r2SCAN+SOC run on Pb2MgSSe2 (Imm2) finished: electron effective mass = 0.23 m0
r2SCAN meta-GGA run on Ga2AlPAs2 (Cm) (remark: doubtful) finished: electron effective mass = 0.23 m0
DFT (PBEsol) run on Al2TaAsO8 (Cmmm) finished: electron effective mass = 0.59 m0
r2SCAN+D3(BJ) run on CdIn2SnO6 (R3) finished: electron effective mass = 0.20 m0
HSE06 hybrid DFT run on RbY2TlSe4 (P-6m2) finished: electron effective mass = 0.68 m0
SCAN run on Ca6ZrO8 (Fm-3m) finished: electron effective mass = 0.73 m0
r2SCAN+D3(BJ)-ATM run on AgZnSO4F (C2/c) finished: electron effective mass = 0.45 m0
M06-SX run on Sr2AuP (R-3m) finished: electron effective mass = 0.25 m0